{"formula": "gas-phase reaction Nb(OEt)5 → Nb(OH)(OEt)4 + C2H4", "xc": "ωB97M-V//PBE0-D3(BJ)", "remark": "not checked against measurements", "ΔH‡ (298 K), one step [kJ mol⁻¹]": 258.0, "ΔG‡ (298 K, 1 bar), one step [kJ mol⁻¹]": 255, "ΔG‡ (500 K, 1 bar), one step [kJ mol⁻¹]": 252, "ΔG‡ (700 K, 1 bar), one step [kJ mol⁻¹]": 250}
{"formula": "the gas-phase abstraction SiH2Cl2 + SiH3 → SiH2Cl + SiH3Cl", "xc": "PW6B95-D3(BJ)//ωB97X-D3(BJ)", "remark": "the same calculation in ωB97M-V missed its lab check on activation energies", "H(TS) − H(separated reactants) at 298 K on the doublet (S = 1/2) surface [kJ mol⁻¹]": 56.5}